Simulation summary

compound; space group; theory; density of states N(E) averaged over approximately EF ± 0.2 eV [states/eV per atom]; isotropic shear modulus μ (Hill approximation) [GPa]; Hill Young's modulus EH [GPa]; elastic stiffness coefficient c11 [GPa]; elastic stiffness coefficient c12 [GPa]; elastic stiffness coefficient c13 [GPa]
hexagonal Sn2CGe; #186; HSE06 hybrid DFT; 0.126; 44.49; 112.3; 132.4; 53.04; 39.16